Simulation summary

skutterudite YRu4P12 / r²SCAN / formation enthalpy: -0.7 eV atom⁻¹
MgP2O6 in P43212 / r²SCAN / mass density: 2.44 g/cm³ / cohesive energy per atom: 5.39 eV atom⁻¹; vs measured: MgP2O6 (amorphous): density 2.43 g/cm³ (melt-quenched glass)
NbOBr2 in C2, gap: HSE06, wavelength: 473, thickness: 500 / r²SCAN+D4 with independent particles and HSE06's gap, at 473 nm / n(473 nm): 2.69 / optical birefringence at 473 nm: 0.871
Rh2Al3P in P-4m2 / GGA-PBEsol / mass density: 5.57 g/cm³ / electronic DOS g(E_F): 0.48 per eV per atom
KGe5P7 in Pmc21 / HSE / calculated smallest direct gap: 2.24 eV
SrBr2 in Pmn21 / r²SCAN (remark: without LO-TO splitting) / highest phonon wavenumber at q = 0 (without LO–TO splitting): 142 cm-1
Hf3TaC4 in R-3m / r²SCAN / net magnetic moment μ: 0.0 Bohr magnetons per atom
Zr3Zn in P4/mmm / GGA-PBEsol / V/N: 20 Å3/atom
CsAuO2 in Cmcm / HSE / formation enthalpy: -0.7 eV atom⁻¹
RbB5C in Pm / an optimally tuned hybrid with spin-orbit coupling / calculated bandgap energy: 2.1 eV
1T-RhTe2 in P-3m1 / r²SCAN / logarithmic average phonon frequency ω_log in r2SCAN: 8.6 meV / clean-limit London penetration depth (r2SCAN): 54 nm / r2SCAN superconducting coherence length in the clean limit: 112 nm / relative spread of the superconducting gap Δ_k across the Fermi surface in r2SCAN: 39 % / twice the first moment of the Eliashberg function α²F(ω): 133 meV²
Pd5InP in P4/mmm / PET-MAD, harmonic (on a structure that the potential relaxed and DFT didn't) / wavenumber of the lowest-lying q = 0 optical phonon computed with an ML potential (negative for an unstable mode): 80 cm-1 / highest Γ-point phonon frequency without LO-TO splitting (machine-learning potential): 312 cm-1 / lowest phonon frequency at cell-doubling wavevectors from a machine-learning potential (negative if imaginary): 43 cm-1 / most negative phonon frequency (MLIP, 0 if no imaginary modes): 0 cm-1 / MLIP maximum phonon frequency: 312 cm-1 / ⟨ω_ph⟩ (ML potential): 156 cm-1
TiPd3Zn2H in P4/mmm / r²SCAN / V/N: 13 Å3/atom
Pd3Bi2S2 in C2/m / r²SCAN+rVV10 / mass density: 9.14 g/cm³ / formation energy with respect to competing phases: 13 meV/atom / cohesive energy per atom: 3.90 eV atom⁻¹ / electronic DOS g(E_F): 0.29 per eV per atom
GaSbO4 in I41md / a calculation of effective masses (r²SCAN on HSE06's structure, without spin-orbit coupling) / ⟨m_h*⟩: 1.57 m0 / electron DOS mass: 0.26 m0 / electron effective mass in the lightest direction: 0.24 m0 / m*_e along the heaviest axis: 0.28 m0 / interband spacing to the next-higher band at the electron band edge: 3.34 eV / density of states effective mass of holes m_dh: 1.52 m0
LiCu3Be(BF4)F8 in P1 / r²SCAN+rVV10 / V/N: 11 Å3/atom